First-principles data

| formula | method | separation work [J/m²] | minimum atom–atom distance between film and substrate [Å] | interface dipole (ID) [eV] |
|---|---|---|---|---|
| P4/nmm SrTiN2(001) on P63/mmc MoSe2(0001) | r2SCAN+rVV10 | 0.515 | 3.35 | -1.42 |